Simulation summary

Crystal & Symmetry & Case & Theory & Remark & Result \\
\hline
α-quartz SiO2 & P3221 & interstitial C, charge -1, spin 1/2, about C1 symmetry, nucleus: Si with 3 O at 1.62 to 1.63 Å and 1 C at 1.81 Å, 1.81 Å from the atom with the most spin, mean of 2 alike & HSE06 hybrid DFT & the isotropic part lacks core polarization & weakest principal silicon-29 hyperfine coupling 37.6 MHz; median-magnitude eigenvalue of A(²⁹Si) 46.1 MHz; ²⁹Si principal hyperfine coupling constant of largest magnitude 47.6 MHz \\
the aqueous equilibrium [MoO2(OH)2(H2O)] + C7H6O3 ⇌ [MoO2(C7H5O3)(OH)(H2O)] + H2O & - & ligand, in any protonation state: salicylate & PBE0-D3(BJ)/SMD//B3LYP-D4 with 12 explicit outer waters & not checked against measurements, and ωB97M-V/SMD's mean absolute error on binding constants is 1.8 log units & decadic logarithm of K_eq at 25 °C 4.4 \\
wurtzite GaN with Mg on 16.7% of the cation sites and Zr on 16.7% of the cation sites & - & stress-free, one quasi-random Ga32Mg8Zr8N48 cell, lowest unconstrained path found for polarization reversal in 48 formula units & HSE06 on r2SCAN+rVV10 geometries & - & theoretical energy band gap (at the transition state) 2.64 eV \\
IrF6(ads) on IrAl(110) with Al/Ir termination & - & - & optB88-vdW//rev-vdW-DF2 & the same calculation in rev-vdW-DF2 missed its lab check on binding energies; the surface itself rearranges; some starts fell apart, so it may be short-lived & adsorption Gibbs free energy ΔG_ads(T, p) at T = 200 °C and p = 10 Pa, harmonic approximation -3.40 eV; adsorption Gibbs free energy ΔG_ads(T, p) at T = 300 °C and p = 10 Pa, harmonic approximation -3.14 eV; adsorption Gibbs free energy ΔG_ads(T, p) at T = 400 °C and p = 10 Pa, harmonic approximation -2.88 eV \\